Simulation summary

When the (010) facet of IrPt (#59) (t_film = 11.6 Å) is calculated with GGA-PBEsol, the ⟨dNN⟩ is 2.657 Å, the slab thickness between the outermost nuclei is 9.634 Å and the shortest interatomic distance is 2.614 Å. When the (001) facet of HfZr₂N₃ (#71) (t_film = 4.8 Å) is calculated with GGA-PBEsol, the ⟨dNN⟩ is 2.198 Å, the slab thickness between the outermost nuclei is 3.036 Å and the shortest interatomic distance is 2.189 Å. When the (001) surface of SeS (P4/mmm) (8.2 Å film) is calculated with LDA, the ⟨dNN⟩ is 2.630 Å, the slab thickness between the outermost nuclei is 5.525 Å and the shortest interatomic distance is 2.629 Å. We ran LDA on a (101)-oriented film of Hf₂Si (ca. 10 Å thick, outermost silicon exchanged for aluminum) and found that its ⟨dNN⟩ is 2.689 Å, its thickness between the outermost atoms is 8.569 Å and its nearest-neighbour distance from a substitution site to the rest of the slab is 2.737 Å. When the (100) facet of ordered W₀.₅Mo₀.₅Si₂ (#12) (t_film = 15.6 Å) is calculated with GGA-PBEsol, the ⟨dNN⟩ is 2.565 Å, the slab thickness between the outermost nuclei is 14.18 Å and the shortest interatomic distance is 2.519 Å. We ran GGA-PBEsol on the (100) facet of MoPtNi (#44) (t_film = 4.0 Å) and found that its ⟨dNN⟩ is 2.456 Å, its slab thickness between the outermost nuclei is 2.711 Å and its shortest interatomic distance is 2.226 Å. When a (100)-oriented film of ThCo₂As₂ (~8 Å thick, indexed on the ordered crystal's axes, outermost Co replaced by Ru) is calculated with GGA-PBEsol, the ⟨dNN⟩ is 2.435 Å, the thickness between the outermost atoms is 6.823 Å and the nearest-neighbour distance from a substitution site to the rest of the slab is 2.428 Å. We ran GGA-PBE on the (001) surface of alpha-MnS (Fm-3m) (5.1 Å film) (remark: not the ground state) and found that its ⟨dNN⟩ is 2.525 Å, its slab thickness between the outermost nuclei is 2.815 Å and its shortest interatomic distance is 2.525 Å. When the (110) surface of SnPbS2 (P4/mmm) (5.9 Å film) is calculated with GGA-PBEsol, the ⟨dNN⟩ is 2.592 Å, the slab thickness between the outermost nuclei is 2.952 Å and the shortest interatomic distance is 2.537 Å. We ran GGA-PBEsol on the (11-20) facet of InAuSb₂ (#156) (t_film = 8.6 Å) and found that its ⟨dNN⟩ is 2.689 Å, its slab thickness between the outermost nuclei is 7.809 Å and its shortest interatomic distance is 2.645 Å. We ran GGA-PBEsol on the (100) facet of Sb₂POCl (#129) (t_film = 3.9 Å) and found that its ⟨dNN⟩ is 2.377 Å, its slab thickness between the outermost nuclei is 2.694 Å and its shortest interatomic distance is 1.987 Å. When the (10-10) facet of wurtzite InSb (t_film = 8.0 Å) is calculated with GGA-PBEsol, the ⟨dNN⟩ is 2.791 Å, the slab thickness between the outermost nuclei is 5.962 Å and the shortest interatomic distance is 2.757 Å.